DFT results

FeGeOTe (P4/nmm) was studied in DFT (r2SCAN), where its net magnetic moment equals 0.0 μB per atom.
Within r2SCAN+rVV10, the 121Sb Mössbauer spectrum of Ba2MnPd3Sb4 (P-4m2) is found to have a mean isomer shift against InSb of 0.40 mm/s.